| Formula | Case | Theory | Remark | Binding energy relative to interstitial F 3.8 Å into amorphous SiO₂, bound positive, Fermi level at the amorphous InGaZnO₄ valence band edge [eV] | Binding energy relative to interstitial F 3.8 Å into amorphous SiO₂, bound positive, midgap Fermi level of amorphous InGaZnO₄ [eV] | Fluorine binding energy with respect to interstitial F 3.8 Å into amorphous SiO₂ (positive = bound), Fermi level at the conduction-band minimum of amorphous InGaZnO₄ [eV] |
|---|---|---|---|---|---|---|
| an O vacancy with added F near the interface of amorphous SiO2 on amorphous InGaZnO4 | 1.6 Å into the amorphous SiO2 from interface 1 | DFT (r2SCAN) | one site in one model; includes a wider rearrangement of the stack; not checked against measurements | 2.55 | 2.55 | 2.55 |